Calculated properties

α-cristobalite SiO2(101) at a hydroxyl coverage of 4.9 nm⁻² (one OH per silanol Si), reaction O-AlMe2* + AcOH → O-AlMe(OAc)* + CH4 (co-reactant's ligand exchange; following O-H* + AlMe3 → O-AlMe2* + CH4; the grafted Al is bonded to one O and one OH of the surface), 1.63 nm² cell; r²SCAN+rVV10; highest occupied level of the slab (before the step, relative to vacuum): -6.67 eV; lowest unoccupied level of the slab (before the step, relative to vacuum): -1.56 eV; change in the cell's outward dipole (at the transition state, from the surface before the step): 0.47 e Å
β-Si3N4(0001) with respective NH2 and NH surface densities of 6.0 and 6.0 nm⁻², reaction N-H* + SiMe4 → N-SiMe3* + CH4 (first ligand exchange), 1.50 nm² cell; r²SCAN+rVV10; highest occupied level of the slab (before the step, relative to vacuum): -4.24 eV; lowest unoccupied level of the slab (before the step, relative to vacuum): -0.54 eV; change in the cell's outward dipole (at the transition state, from the surface before the step): -0.51 e Å
hydroxylated monoclinic HfO2(001), with 7.6 bridging OH per nm², 1.05 nm² cell; r²SCAN+rVV10; highest occupied level of the slab (relative to vacuum): -7.09 eV; lowest unoccupied level of the slab (relative to vacuum): -2.26 eV
pristine rutile GeO2(110), etch step (*O)GeCl4 → the surface without it + GeCl4(g) (GeCl4 leaving; once the site has reacted with 4 HCl), 1.07 nm² cell; r²SCAN+rVV10 (remark: sensitive to the slab's thickness); highest occupied level of the slab (before the step, relative to vacuum): -7.80 eV; lowest unoccupied level of the slab (before the step, relative to vacuum): -6.16 eV; highest occupied level of the slab (after the step, with any gaseous product gone, relative to vacuum): -7.24 eV; lowest unoccupied level of the slab (after the step, with any gaseous product gone, relative to vacuum): -4.94 eV
NH2/H-terminated AlN(10-10) (one NH2 per surface Al, one H per surface N), reaction N-AlMeCl* + H → N-AlCl* + CH4 (ligand's removal by a hydrogen atom; following N-H* + AlMe2Cl → N-AlMeCl* + CH4; the grafted Al is bonded to one N and one NH2 of the surface), 0.93 nm² cell; r²SCAN+rVV10; highest occupied level of the slab (after the step, with any gaseous product gone, relative to vacuum): -3.86 eV; lowest unoccupied level of the slab (after the step, with any gaseous product gone, relative to vacuum): -2.18 eV; change in the cell's outward dipole (after the step, with any gaseous product gone, from the surface before the step): -0.14 e Å
4H-SiC(000-1) with an adlayer of H, reaction NH2(g) + H* → NH3(g) (abstraction by a radical) at a surface C atom, 0.98 nm² cell; r²SCAN+rVV10 (remark: its k-points omit Γ, so the gap may be too wide); highest occupied level of the slab (before the step, relative to vacuum): -4.18 eV; lowest unoccupied level of the slab (before the step, relative to vacuum): -0.94 eV; highest occupied level of the slab (after the step, with any gaseous product gone, relative to vacuum): -4.28 eV
clean InAs(110) surface, etch step *In + *AsH2 + HBr(g) → *In-Br + AsH3(g) (HBr turning AsH2 into AsH3; once the site has reacted with 2 HBr), 1.57 nm² cell; r²SCAN+rVV10 (remark: its k-points omit Γ, so the gap may be too wide); highest occupied level of the slab (before the step, relative to vacuum): -5.90 eV; lowest unoccupied level of the slab (before the step, relative to vacuum): -4.20 eV; highest occupied level of the slab (after the step, with any gaseous product gone, relative to vacuum): -5.85 eV; lowest unoccupied level of the slab (after the step, with any gaseous product gone, relative to vacuum): -4.28 eV
amorphous Si2N2O with 1.7 NH2, 3.4 OH and 3.4 NH per nm², etch step (*O)SiF3 + HF(g) → *OH + SiF4(g) (HF breaking the last Si-O back bond, with a neighbouring group of the surface as the proton's relay; once the site has reacted with 2 HF; the site also has a dative bond to *NH2), at the Si that starts bonded to F at 1.64, F at 1.64, F at 1.67, N at 1.74 and O at 1.77 Å, whose 1.77 Å bond breaks, 1.18 nm² cell; r²SCAN+rVV10 (remark: one patch of a glass that a learned potential made; one site of one small amorphous model; the reference surface relaxed to a lower form; the surface is metastable, as it has a lower form); highest occupied level of the slab (before the step, relative to vacuum): -6.07 eV; lowest unoccupied level of the slab (before the step, relative to vacuum): -1.61 eV